Computed values

[DFT-PBEsol] wurtzite AlAs, neutral copper in an interstitial position (Cu_i), periodic cell with 36 atoms (remark: doubtful): net μ_spin per cell = 0.500 μ_B, largest single-site spin moment (m_max) = 0.057 μ_B
[PW91] Ti7NiSi8 (Cm), neutral Si vacancy (site 6 of 6), 32-atom cell, from the pure elements (remark: doubtful: it includes the strain energy of another functional's geometry): energy of formation = 2.10 eV